Calculated properties

Crystal & Space group & Case & Theory & Remark & Isotropic hyperfine interaction with the oxygen-17 nucleus [MHz] & Oxygen-17 anisotropic hyperfine constant b, defined by A∥ = a + 2b [MHz] & ¹⁷O nuclear quadrupole coupling e²Qq/h [MHz] & Local spin population from Voronoi analysis [electrons] \\
\hline
monoclinic hafnium(IV) oxide & P2$_1$/c, #14 & molybdenum-on-hafnium substitution, charge 0, spin 1, about C1 symmetry, nucleus: O with 1 Mo at 2.13 Å and 3 Hf at 2.14 to 2.25 Å, 2.13 Å from the atom with the most spin & DD-PBE0 on HSE06 geometries & - & -0.25 & -2.39 & -2.05 & 0.044 \\
alpha-quartz silicon(IV) oxide & P3$_2$21, #154 & pair made of an aluminum-on-silicon substitution and copper in an interstitial position, charge -1, spin 1/2, about C2 symmetry, nucleus: O with 1 Si at 1.60 Å, 1 Al at 1.75 Å and 1 Cu at 2.07 Å, 2.07 Å from the atom with the most spin, mean of 2 alike & PBEsol on HSE06 geometries & this charge is never the stable one & -25.7 & -2.62 & -3.40 & 0.022 \\
alpha-aluminum(III) oxide & R$\bar{3}$c, #167 & pair made of a magnesium-on-aluminum substitution and hydrogen in an interstitial position, charge +2, spin 1, about C1 symmetry, nucleus: O with 3 Al at 1.88 to 2.00 Å, 2.72 Å from the atom with the most spin & PBEsol on HSE06 geometries & - & -13.4 & -44.3 & -8.05 & 0.581 \\